Calculations on CH3CH2I* → CH2CH2I* + H* on Rh(111) at a MeCp precoverage of 1.9 nm⁻² (slab area 1.57 × 10⁻¹⁴ cm² per cell) with optB88-vdW//rev-vdW-DF2 (remark: the same calculation in rev-vdW-DF2 missed its lab check on clean surfaces' barriers; only an estimate, as no saddle converged; a reactant or product has no intact minimum; the clean surface's cell may differ in width; further bonds break past the saddle) yield an energy of the transition state less that on the clean surface, both relative to the gas of 0.99 eV.

Calculations on CH3CH2I* → CH3CHI* + H* on Ru(0001) already carrying 5.9 × 10¹⁴ Cl adatoms/cm² (slab area 1.02 × 10⁻¹⁴ cm² per cell) with optB88-vdW//rev-vdW-DF2 (remark: the same calculation in rev-vdW-DF2 missed its lab check on clean surfaces' barriers; the barrier may be too high, as the path starts above the reactants' lowest state; the clean surface's value is doubtful) yield an energy of the transition state less that on the clean surface, both relative to the gas of 0.98 eV.

Calculations on the reaction Ir(C2H4)2(acac)* → Ir(C2H4)(acac)* + C2H4* on Ir(111) precovered with 5.6 NH per nm² (1.61 nm² cell, acac: acetylacetonate) with rev-vdW-DF2 (remark: this method missed its lab check on clean surfaces' barriers; the layer has a lower arrangement that the search missed; the layer rearranges into a higher form than its reference, and a lower one may exist; the search may have missed a lower arrangement of the layer; the clean surface's value is doubtful; it binds differently on the clean surface) yield an energy of the transition state less that on the clean surface, both relative to the gas of 1.76 eV.

Calculations on the dissociation of adsorbed HI into adsorbed H and I on Mo(110) with 2.7 preadsorbed CH2CHCH2 per nm² (slab area 1.12 × 10⁻¹⁴ cm² per cell) with rev-vdW-DF2 (remark: this method missed its lab check on clean surfaces' barriers; the clean surface was searched harder than the layer; the clean surface's value is doubtful) yield an energy of the transition state less that on the clean surface, both relative to the gas of 0.41 eV.